The reaction N-SiH(NMe2)2* + N2H4 → N-SiH(NMe2)(NHNH2)* + HNMe2 (co-reactant's ligand exchange; following N-H* + SiH(NMe2)3 → N-SiH(NMe2)2* + HNMe2; the grafted Si is bonded to one NH of the surface) on β-Si3N4(0001) with mixed NH2 (6.0 per nm²) and NH (6.0 per nm²) termination (1.50 nm² slab cell) was studied in ωB97M-V//r²SCAN+rVV10 (remark: r2SCAN+rVV10 missed its lab check on barriers; a higher saddle may lie on the way), where its activation barrier (from the adsorbed state) equals 1.76 eV, its transition-state energy (relative to the separated reactants) equals 1.27 eV, its reverse barrier (from the adsorbed products) equals 1.49 eV and its overall barrier (largest rise from any state to a later one, desorption included) equals 1.76 eV. MoO2Br2 adsorbed on OH-terminated a-MoO3 (4.1 OH/nm²) as a model for molybdenum native oxide (1.46 nm² supercell, gas pressure 10 Pa) was studied in transition-state theory on rev-vdW-DF2//r²SCAN+rVV10 (remark: not checked against measurements; one patch of a glass that a learned potential made), where its log10 of the equilibrium fractional coverage by the intact molecule, ignoring reactions (250 °C) equals -7.0. Within r²SCAN+rVV10//rev-vdW-DF2, the reaction Al(CH3)Cl* → AlCl* + CH3* on Al-terminated Al3Ta(110) (remark: this method puts whole depositions too far uphill) is found to have a reaction energy (each species adsorbed separately) of 0.83 eV. Co(acac)3 adsorbed on α-cristobalite SiO2(101) with 4.9 single silanols per nm² (molecular adsorption, coverage 0.61 nm⁻²) was studied in HSE06-D3//r²SCAN+rVV10 (remark: the same calculation in r2SCAN+rVV10 missed its lab check), where its adsorption energy (negative if bound) equals -1.44 eV.